DFT results

| crystal | space group | theory | remark | hole mass (harmonic mean over directions) [m_e] |
|---|---|---|---|---|
| C4H24F12N12Zr2 | P-1 | r²SCAN | doubtful: the cell may not be fully relaxed | 5.017 |